Formula & Space group & Case & Functional & Remark & Result \\
\hline
Sr4GaSb4 & P42/nmc & - & r2SCAN+rVV10 & - & unscreened plasma energy of free electrons 1.83 eV; least unscreened plasma energy over polarisations 1.75 eV; lowest plasmon 12.17 eV; sunlight absorbed by an opaque piece 70 %; daylight through a 10 nm film 49 %; width of hyperbolic range 0.00 eV \\
CdO2Zn & Cm, monoclinic & - & r²SCAN & - & theoretical band gap 0.29 eV \\
As3Ca6O & Cmc21, orthorhombic & - & r2SCAN+rVV10 & - & volume 27.1 Å³/atom \\
LiMgHgF6 & C2/c & - & HSE & - & sizes of the largest moments within atomic spheres (Hg) 0.37 μB; sizes of the largest moments within atomic spheres (F) 0.16 μB \\
CaRh4Th & F-43m, cubic & - & r²SCAN & - & states at the Fermi level 0.51 per eV per atom \\
CuGaIrMg3Y3 & P-6, hexagonal & - & r²SCAN & - & interband ε2 (0.5 eV) 87; interband ε2 (0.75 eV) 58; interband ε2 (1 eV) 28; interband ε2 (1.25 eV) 26; interband ε2 (1.5 eV) 22; interband ε2 (2 eV) 22 \\
Mg2NiSi & P63/mmc & - & r²SCAN & - & mean Bader charge (Mg) 1.52 e; mean Bader charge (Ni) -1.99 e; mean Bader charge (Si) -1.05 e \\
Tl4Y3NpS8 & R-3m & - & r2SCAN+rVV10 & - & sizes of spin moments (with spin-orbit coupling, Np) 3.42 μB \\
Pa2ScB6C3 & P6/mmm & - & r²SCAN & - & field gradient Vzz (Sc) 0.62 ×10²¹ V/m²; field gradient's asymmetry (Sc) 0.00; quadrupole coupling size (Sc) 3.28 MHz; highest NQR line (Sc) 0.704 MHz; field gradient Vzz (B) 1.01 ×10²¹ V/m²; field gradient's asymmetry (B) 0.52 \\
Ti2VIr3 & Pmmm & - & r²SCAN & - & sizes of spin moments (with spin-orbit coupling, V) 0.91 μB; net spin moment (with spin-orbit coupling) 0.90 μB per formula unit \\
Cu2NbSi4V & P4mm, tetragonal & - & r²SCAN & metallic, and in good metals electrons carry most of the heat & bulk over shear modulus 1.49; longitudinal sound speed 7.34 km/s; transverse sound speed 4.37 km/s; mean sound speed 4.84 km/s; Debye temperature 608 K; minimum lattice thermal conductivity 1.6 W/(m K) \\
CoInLa & C2/m, monoclinic & - & r²SCAN & - & quadrupole coupling size (Co) 58.2 MHz; highest NQR line (Co) 11.7 MHz; field gradient Vzz (In) 9.80 ×10²¹ V/m²; field gradient's asymmetry (In) 0.65; quadrupole coupling size (In) 183 MHz; highest NQR line (In) 29.4 MHz \\
F8Li2PbZr & I-4, tetragonal & - & r²SCAN & - & r2SCAN gap without the coupling 5.54 eV \\
FePtRhTi & I-4m2, tetragonal & - & r²SCAN & - & elastic constant (C11) 281 GPa; elastic constant (C12) 170 GPa; elastic constant (C13) 175 GPa; elastic constant (C33) 311 GPa; elastic constant (C44) 104 GPa; elastic constant (C66) 120 GPa \\
CuSi3Sr2Zn4 & P-4m2, tetragonal & - & r²SCAN & - & wavelength (dip in reflectance) 740 nm; reflectance (dip in reflectance) 39 % \\
Ir2Sn4Sr3 & C2/m, monoclinic & - & r²SCAN & - & plasma frequency 2.79 eV; rms Fermi velocity 3.87 ×10⁵ m/s; resistivity times mean free path 26.9 ×10⁻¹⁶ Ω m²; lowest plasma frequency 2.14 eV; highest plasma frequency 3.32 eV; resistivity times mean free path along best axis 21.7 ×10⁻¹⁶ Ω m² \\
S5SeSn6 & C2/m, monoclinic & - & r2SCAN+rVV10 & - & sunlight absorbed by an opaque piece 46 %; daylight through a 10 nm film 13 %; width of hyperbolic range 0.00 eV; mean interband ε2 from 800 to 2500 nm 18 \\
BaCa4Mg & P4/mmm, tetragonal & - & r²SCAN & - & unscreened plasma energy of free electrons 3.04 eV; least unscreened plasma energy over polarisations 1.83 eV; lowest plasmon 8.23 eV; plasmonic quality −ε1/ε2 at 633 nm 1.3; sunlight absorbed by an opaque piece 33 %; daylight through a 10 nm film 57 % \\
F2O5Sb4 & P21/c, monoclinic & Sb-121 Moessbauer spectrometry & r2SCAN+rVV10 & - & mean isomer shift against InSb -3.90 mm/s \\
Ba3Cu2K2S10Sb2 & C2/m, monoclinic & - & r2SCAN+rVV10 & - & shear modulus 15.9 GPa; Young's modulus 41.3 GPa; Poisson ratio 0.30; density 4.12 g/cm³; hydrostatic bulk modulus 34.1 GPa; universal anisotropy index 0.26 \\
Ti3O5(SO3) & P1 & - & r2SCAN+U & - & formation energy -2.68 eV/atom \\
B2Ni2Sm & C2/c, monoclinic & - & r²SCAN & - & elastic constant (C11) 309 GPa; elastic constant (C12) 116 GPa; elastic constant (C13) 97.0 GPa; elastic constant (C22) 212 GPa; elastic constant (C23) 153 GPa; elastic constant (C33) 272 GPa \\
Sc2Cr4Si3C3 & C2/c & - & r²SCAN & - & shear modulus 110 GPa; Young's modulus 263 GPa; Poisson ratio 0.19; density 4.88 g/cm³; hydrostatic bulk modulus 141 GPa; universal anisotropy index 0.17 \\
Hf2IrZr & Cmcm, orthorhombic & - & r²SCAN & - & absorption of a small sphere in water (400 to 700 nm) 15 μm²/μm³; absorption of a small sphere in water (700 to 1350 nm) 5.1 μm²/μm³ \\